{"compound": "NbC", "space_group": "Fm-3m, cubic", "system": "vacancy-mediated vanadium diffusion, on Nb's site, paired with a vacancy of Nb", "method": "optB86b-vdW on r2SCAN geometries", "remark": "not checked against measurements", "solute-vacancy binding energy (positive if they attract) [eV]": 0.04}
{"compound": "W₂C", "space_group": "P-31m, trigonal", "system": "vacancy-mediated gold diffusion, on W's site, paired with a vacancy of W", "method": "RPBE on r2SCAN geometries", "remark": "not checked against measurements", "solute-vacancy binding energy (positive if they attract) [eV]": 0.62}
{"compound": "RuTi", "space_group": "Pm-3m, cubic", "system": "vacancy-mediated zirconium diffusion, starting from Zr on Ru's site and a vacancy of Ru, whose lowest pair has Zr moved to Ti's site", "method": "r2SCAN meta-GGA", "remark": "not checked against measurements; a structure wasn't relaxed in its final electronic state; may not be converged with the cell's size; the host rearranges differently round the pair and the lone vacancy", "solute-vacancy binding energy (positive if they attract) [eV]": 0.90}
{"compound": "Ru₂Al₃", "space_group": "I4/mmm, tetragonal", "system": "vacancy-mediated magnesium diffusion, on Ru's site, paired with a vacancy of Ru", "method": "PBEsol on r2SCAN geometries", "remark": "not checked against measurements", "solute-vacancy binding energy (positive if they attract) [eV]": 0.37}
{"compound": "OsAl", "space_group": "Pm-3m", "system": "Pt migration by the vacancy mechanism, on Os's site, paired with a vacancy of Os", "method": "PBEsol on r2SCAN geometries", "remark": "not checked against measurements", "solute-vacancy binding energy (positive if they attract) [eV]": 0.18}
{"compound": "CoSi₂", "space_group": "Fm-3m, cubic", "system": "vacancy-mediated chromium diffusion, on Co's site, paired with a vacancy of Co", "method": "PBEsol on r2SCAN geometries", "remark": "not checked against measurements", "solute-vacancy binding energy (positive if they attract) [eV]": 1.29}
{"compound": "ScAl", "space_group": "Pm-3m, cubic", "system": "vacancy-mediated chromium diffusion, on Sc's site, paired with a vacancy of Sc", "method": "optB86b-vdW on r2SCAN geometries", "remark": "not checked against measurements", "solute-vacancy binding energy (positive if they attract) [eV]": 0.09}
{"compound": "V₂AlC", "space_group": "P6₃/mmc, hexagonal", "system": "vacancy-mediated lithium diffusion, on Al's site, paired with a vacancy of Al", "method": "optB86b-vdW on r2SCAN geometries", "remark": "not checked against measurements", "solute-vacancy binding energy (positive if they attract) [eV]": -0.11}
{"compound": "TaN", "space_group": "P-62m, hexagonal", "system": "vacancy-mediated osmium diffusion, on Ta's site, paired with a vacancy of Ta", "method": "PBEsol on r2SCAN geometries", "remark": "not checked against measurements; may not be converged with the cell's size", "solute-vacancy binding energy (positive if they attract) [eV]": 0.28}
{"compound": "TiSi2", "space_group": "Fddd", "system": "Cd migration by the vacancy mechanism, on Si's site, paired with a vacancy of Si, axes a < b < c", "method": "RPBE on r2SCAN geometries", "remark": "not checked against measurements", "solute-vacancy binding energy (positive if they attract) [eV]": 0.54}
{"compound": "RhAl", "space_group": "Pm-3m, cubic", "system": "vacancy-mediated cobalt diffusion, on Al's site, paired with a vacancy of Al", "method": "PBEsol on r2SCAN geometries", "remark": "not checked against measurements", "solute-vacancy binding energy (positive if they attract) [eV]": -0.14}
{"compound": "TiSi", "space_group": "Pnma", "system": "Ga migration by the vacancy mechanism, on Si's site, paired with a vacancy of Si, axes b < c < a", "method": "optB86b-vdW on r2SCAN geometries", "remark": "not checked against measurements", "solute-vacancy binding energy (positive if they attract) [eV]": -0.02}